Calculated properties

Task: estimate the r²SCAN+rVV10 result for monolayer H-terminated Si(111) (one H per top Si atom) after uptake of a further 6.9 H atoms per nm² (surface area of 1.15 nm² per cell) (remark: a rebuilt layer, which a real surface needn't reach; this method missed its lab check on level shifts).
Answer: highest occupied state of the slab relative to the vacuum level -5.06 eV and CBM of the slab vs. vacuum -3.66 eV

Q: What does RPBE on r²SCAN+rVV10 geometries give for one W atom on free-standing monolayer 1H-WS2 with a vacancy of one W and three of its S neighbours (cut from the upper face) (remark: the same calculation in r2SCAN+rVV10 missed its lab check)?
A: The binding energy at the most stable site, relative to the free atom (positive = bound) is 8.83 eV and the ΔE$_{min}$ (ref. adatom on pristine sheet) is -8.02 eV.

Task: estimate the r2SCAN result for the recoil ejection of Br from the surface of initially bare monoclinic HfO2(-111), then modified (O replaced by 2 Br: 0.8 per nm²) (Br atom 0.20 Å below the topmost atom, with 2 Br-Hf bonds to the surface, recoil along the outward surface normal, 1.31 nm² cell, 0 K) (remark: not checked against measurements).
Answer: energy to remove a neutral Br atom to infinity without relaxation 5.16 eV

Q: What does CCSD(T)//ωB97X-D3(BJ) give for the CO⁺ + CoF + 2e⁻ fragmentation channel of gas-phase CoF(CO) under electron impact (remark: not checked against measurements; a ground state's spin is unsure)?
A: The 0 K thermochemical threshold energy is 16.07 eV.

Q: What does r2SCAN give for an O atom (bonded to 2 Ga and 1 Zn; 3.35 Å from the defect) at interstitial H (charge -1; as a hydroxyl; nearest metals Ga at 2.4 Å, In at 2.5 Å, Zn at 2.6 Å, In at 2.6 Å and Ga at 3.5 Å) in amorphous InGaZnO4 (cooled at 3 K/ps) (remark: not checked against measurements; a learned potential made the glass; metals trap two of the electrons, and in HSE06 such forms are almost never as stable as charge +1; includes a lasting rearrangement of the glass; without the cell's charged background, about 0.2 eV higher per unit of positive charge; with the core hole its sign may differ)?
A: The initial-state O 1s core-level binding energy shift relative to the O average in the defect-free film is 0.50 eV and the initial-state contribution to the O 1s binding energy shift, referenced to the same atom with no defect present is 0.47 eV.

Task: estimate the r²SCAN+rVV10//rev-vdW-DF2 result for cyclo[CH$_{2}$CH$_{2}$CHCHCH]* → CpH* + H* on Co(0001) (remark: not checked against measurements).
Answer: reaction energy with each species adsorbed separately -0.43 eV

Task: estimate the rev-vdW-DF2//r²SCAN+rVV10 result for the etch step (*C)3SiF + H(g) → (*C)2SiHF + *C• (H• breaking the Si-C back bond, from the Si side) on F-terminated 4H-SiC(0001) (one F per surface Si atom) (simulation cell of 0.98 nm²) (remark: r2SCAN+rVV10 missed its lab check on barriers; a higher saddle may lie on the way; a lower path may exist; on the hexagonally stacked one of this polytype's two terraces; semilocal DFT tends to lower or remove radicals' barriers).
Answer: activation barrier relative to the adsorbed reactants 0.84 eV, relative TS energy (separated reactants = 0) 0.80 eV, reverse barrier height 0.03 eV and overall activation energy (maximum energy increase from any state to any subsequent state) 0.84 eV

Q: What does ωB97M(2)//PBE0-D3(BJ) give for the gas-phase reaction Al(C2H5)2Cl → AlH(C2H5)Cl + C2H4 (remark: the same calculation in ωB97M-V missed its lab check)?
A: The ΔH$_{r}$(T = 298 K) is 124.7 kJ mol⁻¹.

Task: estimate the DD-RSH-CAM result for a Zr substitutional on Pb in tetragonal perovskite lead titanate.
Answer: emission bandwidth at room temperature for hole capture by a center of charge +1 0.72 eV

Q: What does HSE06 on r²SCAN geometries give for InGaZnO$_{4}$ (R3m) containing 3.1×10²¹ cm⁻³ of W_In defects (25% of In sites) (Ga and Zn on separate crystal planes, periodically arranged neutral dopants, cell fixed to the undoped r2SCAN one, spin-orbit interaction omitted) (remark: not checked against measurements; dopant states pin the Fermi level, so the carrier count is an estimate)?
A: The total moment μ$_{tot}$ per dopant is 2.93 Bohr magnetons, the local magnetization on W is 2.27 Bohr magnetons and the magnetic moment on the atoms neighboring W is 0.01 Bohr magnetons.

Task: estimate the CCSD(T)//ωB97X-D3(BJ) result for gaseous AlHEt2 (name: diethylhydridoaluminium).
Answer: ionisation energy (vertical) 9.38 eV and adiabatic ionization energy 8.60 eV

Q: What does r²SCAN+rVV10 give for cubic zinc-blende AlN with 4.17% of the cations substituted by La (fully relaxed Al$_{46}$La$_{2}$N$_{48}$ supercell, one special quasi-random structure) (remark: not checked against measurements)?
A: The E − E$_{wz}$ is 53.6 meV per formula unit.

Task: estimate the transition-state theory on HSE06-D3(BJ)//r²SCAN+rVV10 result for the reaction O-H* + Hf(NEtMe)4 → O-Hf(NEtMe)3* + HNEtMe (Hf(NEtMe)4 = tetrakis(ethylmethylamido)hafnium) on methylated amorphous SiO2 (a model of SiOCH), with 2.8 Si-CH3 and 1.4 OH per nm² (1.45 nm² cell, gas at 10 Pa) (remark: r2SCAN+rVV10 missed its lab check on sticking probabilities; an upper limit; no saddle was found; one patch of a glass that a learned potential made; the slab may have a lower form).
Answer: log10 of the reactive sticking probability at 250 °C 0.0

Task: estimate the LAK on r²SCAN geometries result for an O atom (bonded to 2 In and 1 Ga; 3.46 Å from the defect) at interstitial H (charge -1; as a hydroxyl; nearest metals Zn at 2.4 Å, Zn at 2.6 Å, Ga at 2.7 Å, In at 2.8 Å and In at 2.8 Å) in amorphous 4:2:3 indium-gallium-zinc oxide (remark: such values missed their lab check; a learned potential made the glass; metals trap two of the electrons, and in HSE06 such forms are almost never as stable as charge +1).
Answer: NQCC C_Q for ¹⁷O 2.09 MHz

Task: estimate the transition-state theory on rev-vdW-DF2//r²SCAN+rVV10 result for the reaction Ru(tmm)(CO)3 → Ru(tmm)(CO)2* + CO* (Ru(tmm)(CO)3 = tricarbonyl(trimethylenemethane)ruthenium) at a full inhibitor layer of butylphosphonic acid (bound by BuPO3H2 → PC4H10O3* + ½ H2; 5.4 per nm²) on clean (111) facet of Cu (supercell area 1.48 nm², p$_{gas}$ = 10 Pa) (remark: not checked against measurements; a higher saddle may lie on the way; a product has no bond to the surface, and might desorb; a surface atom is drawn up, over an unknown barrier; an unconfirmed saddle; the inhibitors move aside, over an unknown barrier; the product can fall back, so it assumes a further step that takes 1 s; with estimated vibrations).
Answer: common logarithm of the net per-site reaction rate in s⁻¹ at 150 °C, competition from other reactions ignored -40.6, common logarithm of the net per-site reaction rate in s⁻¹ at 250 °C, competition from other reactions ignored -35.3 and common logarithm of the net per-site reaction rate in s⁻¹ at 350 °C, competition from other reactions ignored -31.8

Task: estimate the r2SCAN result for interstitial oxygen in an amorphous HfO$_{2}$ stack between TiN(001) electrodes (9.0 Å from the outermost electrode plane at interface 1, in a-HfO$_{2}$, 8.6×10¹³ cm⁻²) (remark: one site in one model).
Answer: stable charge state for E$_{F}$ at the electrode Fermi level -2 e, defect-to-electrode electron transfer (Bader charge analysis) -0.91, net Bader charge of the O atom -1.31 e and minimum bond length at the O atom (O–Hf bond) 2.01 angstrom

Q: What does r²SCAN+rVV10 give for an isolated slab with 8 metal-atom layers built from bulk P21/c ZrO$_{2}$ in the (110) orientation (H$_{2}$O uptake: 5 per 39 Å² per face) (remark: not checked against measurements)?
A: The percent change in the distance between cation planes 1 and 2 with respect to the bulk (counting inward from each surface and averaging the two) is 2.8 %, the percent change in the distance between cation planes 2 and 3 with respect to the bulk (counting inward from each surface and averaging the two) is -1.8 %, the percent change in the distance between cation planes 3 and 4 with respect to the bulk (counting inward from each surface and averaging the two) is 1.9 % and the percent change in the distance between cation planes 4 and 5 with respect to the bulk (counting inward from each surface and averaging the two) is -0.9 %.

Task: estimate the r²SCAN+rVV10 result for NaCl-type MgO with 4 Be substituted for Mg per 16 formula units (single SQS, (111) film under +2% biaxial strain, space group P1) (remark: not checked against measurements; for one orientation of the dopants).
Answer: effective CN of Mg atoms 5.7, largest deviation of Mg from its ideal lattice site 0.28 angstrom and largest deviation of O from its ideal lattice site 0.30 angstrom

Q: What does optB88-vdW//rev-vdW-DF2 give for the reaction CF2* → CF* + F* on Ru(0001) (remark: not checked against measurements)?
A: The reaction energy with each species adsorbed separately is -1.30 eV.

Q: What does ωB97X-D3(BJ) give for gaseous SiMeI⁻ (doublet, anion of: iodo(methyl)silicon)?
A: The zero-point energy correction is 0.992 eV, the lowest harmonic vibrational frequency is 164 cm^-1 and the highest vibrational frequency in the harmonic approximation is 3093 cm^-1.

Task: estimate the r2SCAN result for the asymmetric 50° grain boundary (1 2 -5)/(-1 1 -4) in Os2Al3-type Ru2Al3 (remark: not checked against measurements).
Answer: GB energy 1.82 J m⁻²

Task: estimate the ωB97M-V//PBE0-D3(BJ) result for the gas-phase reaction Ti(NEt2)4 + HF → TiF(NEt2)3 + HNEt2 (remark: not checked against measurements; the reactants first form a complex; the barrier from the reactants' complex may be much higher).
Answer: one-step enthalpic barrier at 298 K, measured from the isolated reactants -42.3 kJ mol⁻¹, apparent Gibbs free energy barrier of the single step at 298 K and 1 bar, relative to infinitely separated reactants 8 kJ mol⁻¹, apparent Gibbs free energy barrier of the single step at 500 K and 1 bar, relative to infinitely separated reactants 42 kJ mol⁻¹ and apparent Gibbs free energy barrier of the single step at 700 K and 1 bar, relative to infinitely separated reactants 76 kJ mol⁻¹

Q: What does r²SCAN molecular dynamics give for one impact of a neutral 25 eV He atom on W(100) without adsorbates (incident along the normal, on a line that passes 1.29 Å from W at the top and 1.64 Å from W at the top, slab at 0 K) (remark: not checked against measurements; one trajectory, not a mean)?
A: The no. of slab bonds still broken at the end is 0.00.

Task: estimate the RPBE ΔSCF on r²SCAN+rVV10 geometries result for a C atom (bonded to 2 H, N and C; one of 3 alike) of gaseous (tert-butylimido)tris(ethylmethylamido)tantalum (Ta(NtBu)(NEtMe)3) (isolated molecule) (remark: its lab check passed, but lacked some of these elements).
Answer: binding energy E$_{b}$ of the carbon 1s level with respect to the vacuum level on a scale anchored to one measured peak 290.71 eV and ΔE$_{B}$(C 1s) relative to C bound to 4 H in CH$_{4}$(g) -0.13 eV

Q: What does PBE0-D3(BJ) give for gaseous Rh(C2H4)2Cp?
A: The magnitude of the electric dipole moment, μ is 0.77 D, the ε$_{HOMO}$ is -5.74 eV, the computed HOMO–LUMO separation is 5.27 eV, the zero-point vibrational energy is 507.7 kJ mol⁻¹ and the standard molar entropy at 298 K is 428 J/(mol K).

Task: estimate the HSE06 result for monoclinic (P21/c) Hf0.5Zr0.5O2 with Lu on 6.25% of the cation sites and Ta on 6.25% of the cation sites (stress-free, one quasi-random Hf14Zr14Lu2Ta2O64 cell) (remark: not checked against measurements).
Answer: computed electronic band gap (counting any defect levels) 5.17 eV

Q: What does r²SCAN with HSE06 band edges give for an As substitutional on Ti in cubic strontium titanate [Pm$\bar{3}$m, #221] (remark: a further charge may be stable; this method missed its lab check)?
A: The sole stable charge state is 1 e.

Q: What does r²SCAN+rVV10 give for a gallium dangling bond back-bonded to three nitrogen atoms near the interface of SiO$_{2}$ with the (1$\bar{1}$00) surface of GaN (0.7 Å into the GaN from interface 2, total charge 0, reaction: Ga• + H2 → Ga-H + H) (remark: one path at one site in one model; a doubtful saddle; no saddle lies above both ends; not checked against measurements)?
A: The forward activation energy is 1.20 eV.

Task: estimate the ωB97M-V//ωB97X-D3(BJ) result for the gas-phase reaction Hf(CH3O)(MeCp)2(CH3) + Si(NH2)4 → Hf(NHSi(NH2)3)(CH3O)(MeCp)2 + CH4 (second reactant: a molecular model of an amino group; surface modeled: silicon nitride).
Answer: Eckart tunneling correction factor for the highest transition state at 100 °C 3.8, Eckart tunneling correction factor for the highest transition state at 200 °C 2.1, Eckart tunneling correction factor for the highest transition state at 300 °C 1.7 and Eckart tunneling correction factor for the highest transition state at 400 °C 1.4

Task: estimate the ωB97M-V/SMD//B3LYP-D4 result for the first transition state in the aqueous cleavage of the Si-O bond of Si(OH)F2-OSiH3 (a cluster model of SiO2) by water (helped by acetic acid) (3 further explicit waters, etchant at 1 mol/L, associative path; at this point: Si-O forms).
Answer: Wiberg bond index of the Si–O bond to the leaving group 0.74, partial charge on the central Si from IAO population analysis 2.00 e, IAO charge on the leaving O -1.02 e and Si-O WBO (bond being formed) 0.22

Q: What does r²SCAN+rVV10 with PBEsol's Born charges and ε∞ give for perovskite BaTiO3 with 1 Sc for Ti and 1 Ta for Ti in 8 formula units (lowest arrangement found, stress-free, space group Cm, pseudocubic axes a ≤ b ≤ c, single domain at 0 K and fixed strain) (remark: this method missed its lab check; seems to include a switch that may be irreversible; the cell is polar, so this may be a frozen ferroelectric's response)?
A: The differential permittivity along b averaged over fields from −1 to +1 MV/cm is 119, the P$_{ind}$ along b (E = 1 MV/cm, stiffer sense) is 4.71 μC cm⁻², the volumetric capacitive energy density at 1 MV cm⁻¹ along b, for the field sign giving the smaller induced polarization is 2.22 J/cm³, the P$_{ind}$ along b at 1 MV/cm (softer field polarity) is 16.20 μC cm⁻² and the energy-storage density W at E = 1 MV/cm (E ∥ b, softer polarity) is 5.26 J/cm³.

Q: What does r²SCAN+rVV10 give for the reaction O-H* + SnMe4 → O-SnMe3* + CH4 (first ligand exchange) on hydroxylated β-Ga2O3(010), with 5.8 terminal OH and 5.8 bridging OH per nm² (1.37 nm² cell) (remark: this method missed its lab check on barriers)?
A: The activation barrier relative to the adsorbed state is 1.38 eV, the saddle-point energy relative to the separated reactants is 0.73 eV, the reverse activation barrier measured from the adsorbed final state is 2.04 eV and the overall energy barrier including desorption (largest rise from any state to a later one) is 1.38 eV.